When 2H-chromium disulfide (space group P63/mmc, #194) (double counting: following, bands: pbesol, kelvin: 600) is calculated with PBEsol+DMFT at 600 K, the magnetic-ion contribution to the states at the poorer edge of that gap is 0.00 %. We ran PBEsol+DMFT at 600 K, paramagnetic on rock-salt MnO (space group Fm-3m) (double counting: following, bands: pbesol, kelvin: 600) and found that its PM-phase electronic gap within DMFT is 3.0 eV, its largest long-lived local moment along one axis in paramagnetic DMFT is 4.84 μB and its maximum DMFT instantaneous local moment √⟨m_z²⟩ is 4.86 μB. As measured, MnO (manganosite, Fm-3m) has a band gap of 3.6 eV. When NiPd5Tl2H (space group P4/mmm, #123) (double counting: fixed, bands: r2scan, kelvin: 600) is calculated with r2SCAN+DMFT at 600 K with a fixed double counting, paramagnetic, the DMFT-calculated electronic gap of the paramagnet is 0.0 eV, the largest long-lived local moment along one axis in paramagnetic DMFT is 0.60 μB and the maximum DMFT instantaneous local moment √⟨m_z²⟩ is 1.03 μB. When Mg2CrAu (space group P4/mmm, #123) is calculated with r²SCAN, the largest site-resolved magnetic moment is 3.50 μB, the volume magnetization μ0M is 0.24 T and the absolute value of the spin polarization at EF is 5 %. We ran r2SCAN+rVV10 on the (101) surface plane of cobalt oxide hydroxide (CoO2H) (space group Pbcn, #60) (no spin) (remark: may be polar) and found that its surface formation energy is 2.09 J/m^2. We ran HSE06 with spin-orbit coupling on La2PtBiSb (space group R3m, #160) and found that its HSE06+SOC band gap is 0.00 eV and its E_inv (HSE06, negative for inverted bands) is -0.15 eV. We ran r²SCAN on the (111) surface plane of LiLa2Rh4As3 (space group P-4m2, #115) and found that its E_vac − EF is 3.56 eV. We ran r²SCAN on double perovskite NaLaMgWO6 (space group P21, #4) and found that its calculated energy band gap is 3.68 eV.